First-principles data

RuAl (CsCl-type) Σ7(321)[-111] STGB with Si substituted for Ru, 1.0 solute atoms per nm² / DFT (PBEsol) (remark: not checked against measurements) / segregation energy from the same sort of site in bulk RuAl (negative if bound) (most stable site) -1.16 eV